DFT results

bare α-Al2O3(0001), surface Al atom (bonded to 5 O; 1.5 Å below the adsorbate-free surface's top heavy atom) beside intact adsorbed dicobalt hexacarbonyl tert-butylacetylene, coverage 0.73 per nm² by r2SCAN on r2SCAN+rVV10 geometries (remark: a bond of the surface opens) -> Q_Bader of Al (ground state) 2.50 e, final-state Bader charge of Al, including the core-hole charge 2.96 e
aluminum nitride (AlN), complex formed by a Ge atom occupying an Al lattice site and a Ca atom occupying an Al lattice site, charge state 0 by r2SCAN -> Bader effective charge of an individual Al atom at a distance of 3.5 Å from the defect center 2.41 e, Bader effective charge of an individual N atom at a distance of 3.6 Å from the defect center -2.32 e, average partial charge from Bader analysis of 4 aluminum atoms 4.1 Å away from the defect center 2.41 e, Bader effective charge of an individual Al atom at a distance of 4.2 Å from the defect center 2.41 e, average partial charge from Bader analysis of 2 aluminum atoms 4.7 Å away from the defect center 2.41 e
bare Al(111) slab, surface Al atom (bonded to 6 Al, and to F of the adsorbate; 0.4 Å above the adsorbate-free surface's top heavy atom; one of 2 alike) beside reacted F2 (split into 2 × F (on Al)), coverage 0.91 × 10¹⁴ cm⁻² by r2SCAN on r2SCAN+rVV10 geometries (remark: other products may be lower) -> Q_Bader of Al (ground state) 1.02 e, final-state Bader charge of Al, including the core-hole charge -0.16 e